| formula | system | theory | remark | result |
|---|---|---|---|---|
| near-interfacial V_O in a stack of nitrided SiO₂ on the polar basal planes of 4H-SiC | 0.4 Å into the amorphous SiO2 from interface 1, the Si face, (0001), of 4H-SiC against nitrided SiO2, total charge 0, reaction: Si-Si + HF → Si-F + H-Si | RPBE | one path at one site in one model; may include a change elsewhere in the stack; not checked against measurements | E_IS − E(site⁰) − E(HF, gas) 0.09 eV; ΔE_TS vs. neutral site + HF(g) 1.22 eV; final-state energy, E_FS, with the bare neutral site and HF in the gas phase as the energy zero -0.81 eV |
| GeO₂/Ge(001) interface with a nearby oxygen vacancy | 2.1 Å into the amorphous GeO2 from interface 1, total charge 0, reaction: Ge-Ge + HF → Ge-F + H-Ge | HSE06 hybrid DFT | one path at one site in one model; the reactants have a lower arrangement; not checked against measurements | E_IS − E(site⁰) − E(HF, gas) -0.04 eV |
| regular Al-O bond near the a-Al₂O₃/a-SiO₂ interface | 0.6 Å into the amorphous Al2O3 from interface 1, total charge 0, reaction: among the atoms of Al-O + HF, a step that breaks Al-O, Al-O, Al-F and O-H and forms Al-F, Al-F, O-H and O-H | HISS | one path at one site in one model; not checked against measurements | E_IS − E(site⁰) − E(HF, gas) -1.10 eV; final-state energy, E_FS, with the bare neutral site and HF in the gas phase as the energy zero -0.75 eV |
| a regular Si-O bond near the interface of SiO2 on Si0.75Ge0.25(001) strained to Si | 0.6 Å into the Si0.75Ge0.25 from interface 1, total charge 0, reaction: Si-O + HF → Si-F + H-O | HISS | one path at one site in one model; not checked against measurements | E_IS − E(site⁰) − E(HF, gas) 0.19 eV; ΔE_TS vs. neutral site + HF(g) 1.27 eV; final-state energy, E_FS, with the bare neutral site and HF in the gas phase as the energy zero 0.80 eV |
| V_O near the interfaces of SiO₂ on polar-terminated GaN | 1.1 Å into the amorphous SiO2 from interface 2, the N face, (000-1), of GaN against SiO2, total charge 0, reaction: Si-Si + HF → Si-F + H-Si | HISS | one path at one site in one model; not checked against measurements | E_IS − E(site⁰) − E(HF, gas) -0.32 eV; final-state energy, E_FS, with the bare neutral site and HF in the gas phase as the energy zero -0.31 eV |